{"formula": "PbNb2GaSb2", "sg": "P-4m2, No. 115", "xc": "PET-OMat-S (machine-learned potential)", "C44 [GPa]": 66.31, "Poisson's ratio (Hill)": 0.259, "isotropic aggregate V_P [km s⁻¹]": 4.492, "transverse sound velocity v_t of the polycrystalline aggregate [km s⁻¹]": 2.562, "elastic Debye temperature θ_D [K]": 305.6}
{"formula": "Cu2Ga2Te3S", "sg": "C2", "xc": "r2SCAN meta-GGA", "electron effective mass [m₀]": 0.10}
{"formula": "InAlPAs", "sg": "R3m, No. 160", "case": "-1% equibiaxial strain in (0001)", "xc": "GGA-PBEsol", "lowest zone-centre optic mode frequency (negative when imaginary) [cm^-1]": 58.74, "average lattice thermal conductivity at room temperature [W/(m·K)]": 31.08, "lattice contribution to the thermal conductivity normal to the c axis at room temperature [W/(m·K)]": 32.84, "phonon thermal conductivity along the c-axis at room temperature [W/(m·K)]": 27.57, "isotopically pure lattice thermal conductivity κ_pure at room temperature, averaged over x, y and z [W/(m·K)]": 31.16}
{"formula": "Hg5SSe4", "sg": "I-4, No. 82", "xc": "PET-OMat-S (machine-learned potential)", "lowest zone-centre optic mode frequency (negative when imaginary) [cm^-1]": 22.61}
{"formula": "Ti3Cu2", "sg": "I4/mmm, No. 139", "xc": "HSE03", "remark": "without LO-TO splitting", "top zone-centre optical mode [cm^-1]": 288}
{"formula": "ZrTiAs2", "sg": "P6_3mc, No. 186", "xc": "GGA-PBEsol", "lowest zone-centre optic mode frequency (negative when imaginary) [cm^-1]": 103.0}
{"formula": "TaNbCN", "sg": "P-6m2, No. 187", "xc": "GGA-PBEsol", "C33 [GPa]": 824.2, "C44 [GPa]": 149.2, "Poisson's ratio (Hill)": 0.252, "isotropic aggregate V_P [km s⁻¹]": 7.110, "transverse sound velocity v_t of the polycrystalline aggregate [km s⁻¹]": 4.096, "elastic Debye temperature θ_D [K]": 609.7}
{"formula": "K2AlTlTe4", "sg": "I-42m", "xc": "DFT-LDA", "cell volume per atom [Å^3/atom]": 31}
{"formula": "BaAuH3", "sg": "R3m", "xc": "SG4", "C13 [GPa]": 12.95, "C33 [GPa]": 37.19, "C44 [GPa]": 9.46, "Poisson's ratio (Hill)": 0.285, "isotropic aggregate V_P [km s⁻¹]": 2.546, "transverse sound velocity v_t of the polycrystalline aggregate [km s⁻¹]": 1.396}
{"formula": "ZrNbC", "sg": "R3m, No. 160", "xc": "DFT-LDA", "formation energy [eV atom⁻¹]": -0.6}
{"formula": "TaMoSSe3", "sg": "P3m1, No. 156", "xc": "v2-sregTM", "density of states within about 0.2 eV of the Fermi energy [states/eV per atom]": 0.443}
{"formula": "Co7Au", "sg": "Fm-3m", "xc": "DFT-LDA", "net spin moment [μB per atom]": 1.4}
{"formula": "VSe", "sg": "P-6m2", "xc": "r2SCAN meta-GGA", "remark": "without LO-TO splitting", "top zone-centre optical mode [cm^-1]": 302}
{"formula": "LaLuTa2O8", "sg": "C2, No. 5", "xc": "GGA-PBEsol", "lowest zone-centre optic mode frequency (negative when imaginary) [cm^-1]": 97.26}
{"formula": "TiFeCoSi", "sg": "I-4m2, No. 119", "xc": "r2SCAN meta-GGA", "length of lattice vector a [Å]": 4.018, "lattice constant c [Å]": 5.676, "theoretical density [g/cm³]": 6.913, "mean NN distance [Å]": 2.459, "average nearest-neighbor distance around Ti (CN = 8) [Å]": 2.460}
{"formula": "In3BiSb4O12", "sg": "P1", "xc": "GGA-PBEsol", "⟨ε_∞⟩": 4.685, "directionally averaged long-wavelength refractive index": 2.165}
{"formula": "Sn3Ge6Si", "sg": "R3m, No. 160", "xc": "HSE06 hybrid DFT", "density of states within about 0.2 eV of the Fermi energy [states/eV per atom]": 0.022}
{"formula": "TiSn3SSe7", "sg": "P3m1, No. 156", "xc": "r2SCAN+D3(BJ)", "remark": "without LO-TO splitting", "top zone-centre optical mode [cm^-1]": 328}
{"formula": "In2Ga2N3Sb", "sg": "Pm, No. 6", "xc": "SOGGA11", "cell volume per atom [Å^3/atom]": 17}
{"formula": "SrAu2Zn2", "sg": "I4/mmm", "xc": "rev-vdW-DF2", "density of states within about 0.2 eV of the Fermi energy [states/eV per atom]": 0.424}
{"formula": "CdZn3Se3Te", "sg": "P3m1, No. 156", "case": "under uniaxial strain of +1.5% in the [11-20] direction", "xc": "r2SCAN meta-GGA", "mean transverse strain ε_trans [%]": -0.443}
{"formula": "Fe2CoPt2Ni", "sg": "P4mm, No. 99", "xc": "EAM (force field)", "G_Hill [GPa]": 51.91, "VRH Young's modulus [GPa]": 142.6, "C11 [GPa]": 281.8, "C12 [GPa]": 132.1, "C13 [GPa]": 176.5, "C33 [GPa]": 185.6}
{"formula": "CoAu2CuSn2", "sg": "Immm, No. 71", "xc": "PET-OMat-S (machine-learned potential)", "remark": "not the ground state", "lowest zone-centre optic mode frequency (negative when imaginary) [cm^-1]": 52.50}
{"formula": "Ga2PN", "sg": "P-4m2, No. 115", "xc": "r2SCAN meta-GGA", "lowest zone-centre optic mode frequency (negative when imaginary) [cm^-1]": 135.3, "average lattice thermal conductivity at room temperature [W/(m·K)]": 45.10, "lattice contribution to the thermal conductivity normal to the c axis at room temperature [W/(m·K)]": 45.79, "phonon thermal conductivity along the c-axis at room temperature [W/(m·K)]": 43.74, "isotopically pure lattice thermal conductivity κ_pure at room temperature, averaged over x, y and z [W/(m·K)]": 46.59}